Calculations on Ti2CO2 (space group I-4m2) (at 3 GPa) with HSE06 yield a calculated minimum vertical band gap of 1.737 eV.
Calculations on TiSiC2 (space group P6_3mc, no. 186) (uniaxially strained by +3% along [0001]) with PBE (remark: without LO-TO splitting) yield a highest phonon wavenumber at q = 0 (without LO–TO splitting) of 744 cm⁻¹.
Calculations on SrZrO3 (space group Pnma) (-3% uniaxial strain along [010]) with PBEsol (remark: doubtful: two programs disagree under PBEsol) yield a hole effective mass mh* harmonically averaged over directions of 1.403 m_0.
With LDA, we obtain for Ag3BO3 (space group R32, no. 155) (uniaxially strained by -2.4% along [0001]) an E_strained − E_unstrained of 1.606 meV atom⁻¹ and a σ (uniaxial, tension positive) of -1.797 GPa.
With HSE06@PBE, we obtain for GaAlBN3 (space group P3m1, no. 156) a calculated band-gap energy of 4.19 eV.
With GFN1-xTB (tight binding), we obtain for Sn3Si5 (space group P3m1, no. 156) a volume per atom of 25.5 Å³/atom.
With PBE+U, we obtain for a free-standing 2D crystal of MnBiSbTe4 (+1.2% equibiaxial in-plane strain) an electron affinity of 4.20 eV.
Calculations on MnTe (space group Fm-3m) (+1.5% biaxial strain in the (111) plane) with r2SCAN (remark: not the ground state; doubtful: it includes the strain energy of another functional's geometry) yield an E_strained − E_unstrained of -16.75 meV atom⁻¹.